First-principles data

cleavage of CH3CH2OH* into CH3CHOH* and H* on the (111) face of iridium predosed with 2.5 Me-amd per square nanometre, 1.61 nm² cell, Me-amd: N,N'-dimethylacetamidinate by r2SCAN+rVV10//rev-vdW-DF2 (remark: the same calculation in rev-vdW-DF2 missed its lab check on clean surfaces' barriers; it binds differently on the clean surface; the clean surface's cell may differ in width) -> transition-state energy relative to that on the clean surface, both referenced to the gas phase 0.16 eV
Si3H8* → SiH3SiHSiH3* + H* over Si-terminated TaSi2(10-12) in the presence of 3.9 N(CH3)2 per nm², lateral cell area: 1.53 nm² by r2SCAN+rVV10//rev-vdW-DF2 (remark: the same calculation in rev-vdW-DF2 missed its lab check on clean surfaces' barriers; the saddle has no imaginary mode on a rigid slab; the layer rearranges into a higher form than its reference, and a lower one may exist; the saddle is mainly another motion than the bond's breaking; it binds differently on the clean surface) -> transition-state energy relative to that on the clean surface, both referenced to the gas phase 1.22 eV
the reaction CCHC* → CHC* + C* on Rh(211) precovered with 19.7 O per nm², 1.07 nm² cell by rev-vdW-DF2 (remark: this method missed its lab check on clean surfaces' barriers; the surface itself rearranges; may include a further rebuilding of the surface) -> transition-state energy relative to that on the clean surface, both referenced to the gas phase 3.42 eV
the reaction CH3CH2OH* → CH3CHOH* + H* on Mo(110) precovered with 1.7 C6H6 per nm², 1.75 nm² cell by rev-vdW-DF2 (remark: this method missed its lab check on clean surfaces' barriers; the clean surface's cell may differ in width) -> transition-state energy relative to that on the clean surface, both referenced to the gas phase 0.12 eV
the reaction SiH3Cl* → SiH2Cl* + H* on Si-terminated PtSi(011) (axes b < a < c) precovered with 6.3 Cl per nm², 1.58 nm² cell by optB88-vdW//rev-vdW-DF2 (remark: the same calculation in rev-vdW-DF2 missed its lab check on clean surfaces' barriers; the clean surface was searched harder than the layer; it binds differently on the clean surface) -> transition-state energy relative to that on the clean surface, both referenced to the gas phase 0.43 eV
H transfer from adsorbed (CH3)2NNH2 to the surface, leaving adsorbed CH3N(CH2)NH2, on Ru(0001) already bearing 1.9 MeCp ligands per square nanometer, lateral cell area: 1.59 nm² by optB88-vdW//rev-vdW-DF2 (remark: the same calculation in rev-vdW-DF2 missed its lab check on clean surfaces' barriers; the clean surface's cell may differ in width) -> transition-state energy relative to that on the clean surface, both referenced to the gas phase 0.52 eV
reaction Si2H6* → 2 SiH3* on Ni/Si-terminated NiSi(111) precovered with 2.6 PF3 per nm², lateral cell area: 1.16 nm² by rev-vdW-DF2 (remark: this method missed its lab check on clean surfaces' barriers; the surface itself rearranges; the layer rearranges into a higher form than its reference, and a lower one may exist; it binds differently on the clean surface) -> transition-state energy relative to that on the clean surface, both referenced to the gas phase 0.18 eV
CuAl2(001) surface reaction CH2N* → HCN* + H* (θ phase, Al-terminated slab, 8.2 at./nm² of preadsorbed N), lateral cell area: 1.46 nm² by optB88-vdW//rev-vdW-DF2 (remark: the same calculation in rev-vdW-DF2 missed its lab check on clean surfaces' barriers; the layer has a lower arrangement that the search missed; the surface itself rearranges; the layer rearranges into a higher form than its reference, and a lower one may exist; the search may have missed a lower arrangement of the layer; may include a further rebuilding of the surface) -> transition-state energy relative to that on the clean surface, both referenced to the gas phase -0.58 eV
Si2H6* → 2 SiH3* at the Si-terminated Mo3Si(110) surface covered beforehand by 3.0 CO per square nanometre, lateral cell area: 1.35 nm² by r2SCAN+rVV10//rev-vdW-DF2 (remark: the same calculation in rev-vdW-DF2 missed its lab check on clean surfaces' barriers; the clean surface's value is doubtful) -> transition-state energy relative to that on the clean surface, both referenced to the gas phase 0.02 eV
the reaction Co(tmeda)Cl2* → Co(CH3N(CH3)CH2CHN(CH3)CH3)Cl2* + H* on Si-terminated CoSi2(111) precovered with 6.1 I per nm², 1.49 nm² cell, tmeda: tetramethylethylenediamine by RPBE//rev-vdW-DF2 (remark: the barrier may be too high, as the path starts above the reactants' lowest state; the layer rearranges into a higher form than its reference, and a lower one may exist; the search may have missed a lower arrangement of the layer; the clean surface was searched harder than the layer; it binds differently on the clean surface; the clean surface's value is doubtful) -> transition-state energy relative to that on the clean surface, both referenced to the gas phase 3.81 eV
RhCl(CO)2* → Rh(CO)2* + Cl* on Al/Rh-terminated RhAl(110) with 4.0 preadsorbed C2H5 per nm², lateral cell area: 1.01 nm² by optB88-vdW//rev-vdW-DF2 (remark: the same calculation in rev-vdW-DF2 missed its lab check on clean surfaces' barriers; the clean surface's value is doubtful) -> transition-state energy relative to that on the clean surface, both referenced to the gas phase 0.18 eV
reaction Si2H6* → 2 SiH3* on Si-terminated MnP-type RhSi(011) (axes b < a < c) precovered with 12.6 Si per nm², lateral cell area: 1.58 nm² by rev-vdW-DF2 (remark: this method missed its lab check on clean surfaces' barriers; the search may have missed a lower arrangement of the layer; the clean surface was searched harder than the layer; it binds differently on the clean surface; the clean surface's value is doubtful) -> transition-state energy relative to that on the clean surface, both referenced to the gas phase 0.58 eV